First-principles data

ZrTi2Ni2Pd2As4 (space group Pm), holes by HSE06 with spin–orbit coupling → thermopower at 600 K for a doping level of 1e+18 cm⁻³ -1 uV/K, thermopower at 600 K for a doping level of 1e+19 cm⁻³ 0 uV/K, thermopower at 600 K for a doping level of 1e+20 cm⁻³ 11 uV/K, thermopower at 600 K for a doping level of 1e+21 cm⁻³ 46 uV/K
Ba3CrO6 (space group Cmc21), holes by HSE06 with spin–orbit coupling → thermopower at room temperature for a doping level of 1e+18 cm⁻³ 695 uV/K, thermopower at room temperature for a doping level of 1e+19 cm⁻³ 496 uV/K, thermopower at room temperature for a doping level of 1e+20 cm⁻³ 296 uV/K, thermopower at room temperature for a doping level of 1e+21 cm⁻³ 79 uV/K
orthorhombic SrBaGeO4 (space group P2_12_12_1) by r²SCAN → √⟨u_a²⟩ of Ba at 298 K 0.098 Å, square root of the b-axis mean-square displacement of Ba at 298 K 0.086 Å, r.m.s. amplitude of thermal vibration of Ba along the c-axis at T = 298 K 0.097 Å, √⟨u_a²⟩ of Sr at 298 K 0.084 Å, square root of the b-axis mean-square displacement of Sr at 298 K 0.084 Å, r.m.s. amplitude of thermal vibration of Sr along the c-axis at T = 298 K 0.081 Å
monoclinic In2GeS4 (space group C2/m) by HSE06 with spin–orbit coupling → σ/τ at zero doping and T = 600 K 0.00016 ×10¹⁸ per Ω m s, σ/τ at zero doping and T = 900 K 0.012 ×10¹⁸ per Ω m s
orthorhombic BeCsF3 (space group Pnma) by r²SCAN → shortest Be–F bond length 1.51 Å, shortest Cs–F bond length 2.97 Å
monoclinic SnRhCa2O6 (space group P2_1/c), temperature: 300 K by r²SCAN → frequency below which phonons contribute 50% of κL 81 cm⁻¹, frequency below which phonons contribute 90% of κL 205 cm⁻¹
RbAu(IO3)4 (space group C2) by r²SCAN → electronic dielectric constant 3.93, ionic dielectric constant 4.48, index of refraction (n) 1.98, optical birefringence 0.304, optical reflectivity at photon energies below Eg 0.109, electronic part of the polarisability (αel) 35.5 Å³ per formula unit
Zn4B6O13 (space group I-43m), holes by r2SCAN with spin–orbit coupling → thermopower at room temperature for a doping level of 1e+18 cm⁻³ 791 uV/K, thermopower at room temperature for a doping level of 1e+19 cm⁻³ 593 uV/K, thermopower at room temperature for a doping level of 1e+20 cm⁻³ 395 uV/K, thermopower at room temperature for a doping level of 1e+21 cm⁻³ 197 uV/K
tetragonal AgCu7 (space group P4/mmm) by r²SCAN → rms vibrational amplitude of copper along a single axis at T = 298 K 0.085 Å, rms vibrational amplitude of silver along a single axis at T = 298 K 0.079 Å
monoclinic CdPbSrO2Br2 (space group Cm) by r²SCAN → √⟨u_a²⟩ of Sr at 298 K 0.131 Å, square root of the b-axis mean-square displacement of Sr at 298 K 0.099 Å, r.m.s. amplitude of thermal vibration of Sr along the c-axis at T = 298 K 0.113 Å, √⟨u_a²⟩ of Pb at 298 K 0.111 Å, square root of the b-axis mean-square displacement of Pb at 298 K 0.106 Å, r.m.s. amplitude of thermal vibration of Pb along the c-axis at T = 298 K 0.103 Å
rhombohedral GaGeTe (space group R-3m), conduction electrons by HSE06 with spin–orbit coupling → thermopower at 900 K for a doping level of 1e+18 cm⁻³ -520 uV/K, thermopower at 900 K for a doping level of 1e+19 cm⁻³ -418 uV/K, thermopower at 900 K for a doping level of 1e+20 cm⁻³ -226 uV/K, thermopower at 900 K for a doping level of 1e+21 cm⁻³ -65 uV/K
tetragonal Bi2O2Te (space group I4/mmm) by r2SCAN with spin–orbit coupling (remark: The undoped crystal's own electrons and holes change the coefficient by 10 μV/K or more up to 10²⁰ per cm³ at 300 K, up to 10²⁰ at 600 K and up to 10²⁰ at 900 K, and the second set's often at heavier doping and lower temperature too. Those values, of which some even have their sign reversed, hang on the overlap, and on giving electrons and holes the same relaxation time. r2SCAN can close a real gap. HSE06 gives these bands a gap of 0.05 eV) → σ/τ at zero doping and T = 300 K 8.8 ×10¹⁸ per Ω m s, σ/τ at zero doping and T = 600 K 15 ×10¹⁸ per Ω m s, σ/τ at zero doping and T = 900 K 22 ×10¹⁸ per Ω m s
hexagonal AgLuSi (space group P-62m) by r2SCAN with spin–orbit coupling (remark: The undoped crystal's own electrons and holes change the coefficient by 10 μV/K or more up to 10²¹ per cm³ at 300 K, up to 10²¹ at 600 K and up to 10²¹ at 900 K, and the second set's often at heavier doping and lower temperature too. Those values, of which some even have their sign reversed, hang on the overlap, and on giving electrons and holes the same relaxation time. r2SCAN can close a real gap. HSE06 gives these bands no gap) → relaxation-time-normalized electrical conductivity of the undoped crystal parallel to the a axis at room temperature 31 ×10¹⁸ per Ω m s, relaxation-time-normalized electrical conductivity of the undoped crystal parallel to the a axis at 600 K 32 ×10¹⁸ per Ω m s, relaxation-time-normalized electrical conductivity of the undoped crystal parallel to the a axis at 900 K 34 ×10¹⁸ per Ω m s, c-axis electrical conductivity per relaxation time σ/τ of the undoped material at room temperature 85 ×10¹⁸ per Ω m s, c-axis electrical conductivity per relaxation time σ/τ of the undoped material at 600 K 90 ×10¹⁸ per Ω m s, c-axis electrical conductivity per relaxation time σ/τ of the undoped material at 900 K 98 ×10¹⁸ per Ω m s
Si (space group C2/m), at 300 K by r²SCAN → force from third-order IFCs as % of that from second-order IFCs at classical thermal displacements 15, % of heat-carrying phonon scattering from 4ph processes 6, coherence contribution to lattice thermal conductivity in percent 0.00
PON (space group Cc), holes by HSE06 with spin–orbit coupling → thermopower at room temperature for a doping level of 1e+18 cm⁻³ 572 uV/K, thermopower at room temperature for a doping level of 1e+19 cm⁻³ 375 uV/K, thermopower at room temperature for a doping level of 1e+20 cm⁻³ 190 uV/K, thermopower at room temperature for a doping level of 1e+21 cm⁻³ 83 uV/K
orthorhombic In2Ba3P4 (space group Pnnm) by r2SCAN+rVV10 and r2SCAN → electron Fröhlich coupling constant 0.510, polaron binding energy for electrons 16 meV, conduction-band polaron mass 0.25 m_e, hole Fröhlich coupling constant 0.867, polaron binding energy Ep (holes) 26 meV, h⁺ polaron eff. mass 0.54 m_e
tetragonal RuSnCrO6 (space group P4_2nm), temperature: 300 K by r2SCAN+U → lattice thermal conductivity along the a axis 21 W/(m K), lattice thermal conductivity κl in the b direction 21 W/(m K), lattice thermal conductivity along the c axis 28 W/(m K)
rhombohedral NbTaLi2O6 (space group R3), hole transport by HSE06 with spin–orbit coupling → thermopower at 900 K for a doping level of 1e+18 cm⁻³ 887 uV/K, thermopower at 900 K for a doping level of 1e+19 cm⁻³ 689 uV/K, thermopower at 900 K for a doping level of 1e+20 cm⁻³ 491 uV/K, thermopower at 900 K for a doping level of 1e+21 cm⁻³ 296 uV/K
orthorhombic ZnMgS2 (space group Pmc2_1), temperature: 600 K by r²SCAN → 50% thermal conductivity accumulation frequency at 100 nm grain size 73 cm⁻¹, 90% thermal conductivity accumulation frequency at 100 nm grain size 157 cm⁻¹
cubic Zn7CdSe8 (space group F-43m), conduction electrons by PBEsol on HSE06 bands → drift mobility at room temperature 760 cm²/(V s), μw (300 K) 36 cm²/(V s), D(300 K) 20 cm²/s, carrier momentum relaxation time τm at room temperature 60 fs, acoustic phonon contribution to resistivity (to the nearest 5%) 0.00, m*_cond(300 K) 0.14 m_e
tetragonal VLi2SiO5 (space group P4/nmm) by r2SCAN+U and HSE06 → electronic dielectric constant 3.19, ionic dielectric constant 8.60, index of refraction (n) 1.78, optical birefringence 0.044, optical reflectivity at photon energies below Eg 0.079, electronic part of the polarisability (αel) 9.01 Å³ per formula unit
YB2C2 (space group P4/mbm) by HSE06 with spin–orbit coupling → relaxation-time-normalized electrical conductivity of the undoped crystal parallel to the a axis at room temperature 610 ×10¹⁸ per Ω m s, relaxation-time-normalized electrical conductivity of the undoped crystal parallel to the a axis at 600 K 610 ×10¹⁸ per Ω m s, relaxation-time-normalized electrical conductivity of the undoped crystal parallel to the a axis at 900 K 610 ×10¹⁸ per Ω m s, c-axis electrical conductivity per relaxation time σ/τ of the undoped material at room temperature 600 ×10¹⁸ per Ω m s, c-axis electrical conductivity per relaxation time σ/τ of the undoped material at 600 K 590 ×10¹⁸ per Ω m s, c-axis electrical conductivity per relaxation time σ/τ of the undoped material at 900 K 580 ×10¹⁸ per Ω m s
Cr2VS4 (space group C2/m), at 600 K by r²SCAN → κph 6.6 W/(m K), phonon thermal conductivity of the isotopically pure crystal 6.6 W/(m K), κ_lat (grain size 100 nm) 4.7 W/(m K), phononic thermal diffusivity 2.8 mm²/s, constant-volume heat capacity 2.39 MJ/(m³ K), heat-capacity-weighted anharmonic linewidth (% of frequency) 1.5
orthorhombic La3NS3 (space group Pnma), hole transport by HSE06 with spin–orbit coupling → thermopower at room temperature for a doping level of 1e+18 cm⁻³ 647 uV/K, thermopower at room temperature for a doping level of 1e+19 cm⁻³ 449 uV/K, thermopower at room temperature for a doping level of 1e+20 cm⁻³ 252 uV/K, thermopower at room temperature for a doping level of 1e+21 cm⁻³ 79 uV/K